Task: estimate the PBEsol result for the (100) surface plane of KNOF₂ (Pnma) (3.4 Å slab).
Answer: IP 6.55 eV

Task: estimate the MACE-MPA-0 (machine-learned potential) result for LaCu₂Si₂ (Fmmm).
Answer: G_H 63.55 GPa, Young's modulus E in the Hill approximation 157.1 GPa, elastic stiffness c11 182.0 GPa, elastic stiffness c12 35.83 GPa, elastic stiffness c13 71.48 GPa and elastic stiffness c33 175.7 GPa

Task: estimate the mBJ result for a neutral native Te interstitial in Pb₄Se₃Te (I4/mmm) (periodic cell with 32 atoms).
Answer: calculated widest gap in the density of states around E_F 0.681 eV and calculated energy of the lowest unoccupied state relative to the highest occupied state 0.681 eV

Task: estimate the r2SCAN result for Y₄P₄TeSe₃ (Cm).
Answer: E_form -1.52 eV per atom

Q: What does rev-vdW-DF2 give for PbClI (P3m1)?
A: The calculated electronic band gap is 2.53 eV.

Q: What does HSE06 give for a (10-10) film of Sc3NiAl3Si2 (about 11 Å thick (on the ordered crystal's own axes), with Y for the outermost Sc)?
A: The density of states N(E) averaged over approximately E_F ± 0.2 eV is 0.186 states/eV per atom.

Task: estimate the SG4 result for Ge on the P site (next to 3 Nb and 3 Ta) in Ta₂Nb₄As₃P₃ (C2) (site fraction 1/9) (remark: doubtful: it includes the strain energy of another functional's geometry).
Answer: substitution energy 1.65 eV

Task: estimate the LDA result for TiPt4Pd3Si8 (Pm).
Answer: density of states N(E) averaged over approximately E_F ± 0.4 eV 0.388 states/eV per atom

Q: What does SCAN+rVV10 give for a neutral H interstitial in CoC4N2H8O4 (C2/m) (38-atom cell, from the pure elements) (remark: doubtful: it includes the strain energy of another functional's geometry)?
A: The formation enthalpy is 1.12 eV.

Q: What does rev-vdW-DF2 give for the (001) surface plane of IrPTe (Pbca) (6.1 Å slab)?
A: The calculated smallest valence-to-conduction band gap at the same k-point is 0.874 eV.

Q: What does PBEsol give for the (010) surface plane of TiW (Cmme) (6.8 Å slab)?
A: The E_vac − E_F is 4.76 eV.

Q: What does PBEsol give for Hg on the Cu site in CuAs₃O₈ (C2/m) (site fraction 1/4)?
A: The cell length a is 8.155 Å.

Q: What does LDA+U give for the (112̄0) surface plane of NaCeSe₂ (R3̄m) (12.7 Å slab)?
A: The magnetic moment per atom is 0.25 μB/atom.

Task: estimate the HSE06 result for the (010) surface of Sc6Sb5Te (C2/m) (12.3 Å film) (remark: doubtful: it includes the strain energy of another functional's geometry).
Answer: surface energy 1.20 J m⁻²

Task: estimate the r2SCAN result for Al on the Sn site in Ag₂InSnTe₄ (I4̄2m) (site fraction 1/4).
Answer: cell length a 6.496 Å, lattice constant c 13.05 Å, average nearest-neighbor distance at the 4-coordinate dopant site 2.681 Å and ΔV/V (per-atom volumes) -2.062 %

Q: What does r2SCAN give for AgTlGeF₆ (F4̄3m)?
A: The cell length a is 8.476 Å.

Task: estimate the mBEEF result for F on the O site (site 1 of 3) in GeGa₂O₄ (Ama2) (site fraction 1/24) (remark: doubtful: it includes the strain energy of another functional's geometry).
Answer: substitution energy 1.50 eV

Task: estimate the PBEsol result for the (11-20) surface of SrIrZn2 (R-3m) (10.7 Å film).
Answer: density of states N(E) averaged over approximately E_F ± 0.2 eV 0.572 states/eV per atom

Task: estimate the HSE06 result for In₄Te₃S (Fmm2).
Answer: E_form -0.39 eV per atom

Q: What does vdW-DF-C09 give for the (101̄1) surface plane of SrLa₂ (P3̄m1) (12.4 Å slab)?
A: The calculated electronic band gap is 0.00 eV.

Task: estimate the HSE06 result for the (112̄0) surface plane of RuRh₃Co₂ (P3m1) (5.3 Å slab).
Answer: calculated electronic band gap 0.00 eV

Task: estimate the PBEsol result for the (001) surface of RuRh2 (I4/mmm) (22.7 Å film).
Answer: density of states N(E) averaged over approximately E_F ± 0.2 eV 1.049 states/eV per atom

Task: estimate the HSE06 result for Ru₃Pt₄NiAl₄ (Cm).
Answer: density of states N(E) averaged over approximately E_F ± 0.4 eV 0.492 states/eV per atom

Task: estimate the PBEsol result for N on the C site (3-fold site) in ZnC₄H₄O₄ (C2) (site fraction 1/16).
Answer: substitution energy 3.49 eV

Q: What does r2SCAN give for a neutral Ge vacancy defect (next to 6 Ge, 2 Nb, 3 Si and 3 Ti) in TiSiNbGe₃ (C2) (vs. pure elements, 36 atoms/cell)?
A: The formation enthalpy is 1.29 eV.

Task: estimate the PBEsol result for Pu₄SO₃F₄ (I4̄2m) (remark: doubtful).
Answer: density of states N(E) averaged over approximately E_F ± 0.4 eV 1.639 states/eV per atom and spin polarisation of the electronic states near the Fermi level 100 %

Task: estimate the LAK result for NaSbSeS (P2/m).
Answer: electron effective mass 0.26 mₑ

Task: estimate the PBEsol result for the (100) surface plane of Ca₂Pd₂Bi (C2/c) (19.4 Å slab).
Answer: E_vac − E_F 2.96 eV

Task: estimate the r2SCAN+SOC result for Hf₂TaRu (P4/mmm).
Answer: E_form -0.36 eV per atom

Task: estimate the PBEsol result for the (112̄0) surface plane of LiTbSe₂ (R3̄m) (4.0 Å slab).
Answer: magnetic moment per atom 1.50 μB/atom

Q: What does PBEsol give for the (100) surface plane of Au₃InAl (P2₁/m) (10.8 Å slab) (remark: doubtful: the cells may differ in a second way, such as a distortion that only some of them made, so their differences needn't come from the stated change)?
A: The surface energy is 0.72 J m⁻².

Q: What does r2SCAN give for a (110) surface slab of Pb₃S₂I₂ (ca. 12 Å thick, in the ordered crystal's own setting, outermost Pb sites occupied by Sr)?
A: The EA is 3.81 eV.